[HSE06] Ag4CdHgSn2S4Se4 (P1), at 3 GPa: calculated VBM–CBM gap = 0.95 eV
[SevenNet-l3i5 (machine-learned potential)] TlGaF6 (#148): GH = 23.80 GPa, E_Hill = 55.37 GPa, stiffness matrix element C11 = 51.99 GPa, stiffness matrix element C12 = -2.63 GPa, stiffness matrix element C13 = 25.35 GPa, stiffness matrix element C33 = 71.34 GPa
[GGA-PBEsol] TiVN2 (#12), uniaxial strain ε = +1.5% along [001]: calculated VBM–CBM gap = 0.00 eV
[LDA] Co2PtAl4 (#166): electronic density of states near the Fermi level (within about 0.2 eV) = 0.371 states/eV per atom
[MACE-MPA-0 (machine-learned potential)] Ga2Al2B3Sb7 (R3m) (remark: without LO-TO splitting): highest-frequency Γ mode without LO–TO splitting = 524 cm-1
[HSE06] SnSe2 (#227): calculated minimum direct band gap = 1.224 eV [experimental value: SnSe2 (CdI2 type (C6), P-3m1): smallest direct gap 1.62 eV (direct transition, optical absorption)]
[GFN1-xTB (tight binding)] SnSi4C3Ge2 (#44), (100) plane strained biaxially by -0.5%: V/N = 16.2 A^3/atom
[HSE06] UCoP2 (#129): calculated VBM–CBM gap = 0.00 eV
[r²SCAN] Ra2LaOsO6 (Fm-3m), +2% biaxial strain in the (001) plane: V/N = 16.8 A^3/atom
[SevenNet-l3i5 (machine-learned potential)] Mn3Co4Pb (#123) (remark: doubtful: it relaxed to a cell whose proportions differ from the given one's by over 8%): V/N = 13.3 A^3/atom
[GGA-PBEsol] Fe2Pd2Ni3 (#12): electronic density of states near the Fermi level (within about 0.2 eV) = 0.970 states/eV per atom, near-EF spin polarization = -70.44 %, maximum site-projected spin moment = 2.817 μ_B
[r²SCAN] Mg3Pb3Cu4In4 (#12), C2/m atomic arrangement with 100% mixed pairs: electronic density of states near the Fermi level (within about 0.4 eV) = 0.326 states/eV per atom
[GGA-PBEsol] HfSnGe2O8 (C2/m): V/N = 10.9 A^3/atom
[OFR2] HfTiAsP (#186): E_f = -1.24 eV per atom
[rev-vdW-DF2] Ta (#223): electronic density of states near the Fermi level (within about 0.2 eV) = 1.008 states/eV per atom
[GGA-PBEsol] CoMn (#156), (10-10) plane strained biaxially by +2.4%: calculated VBM–CBM gap = 0.00 eV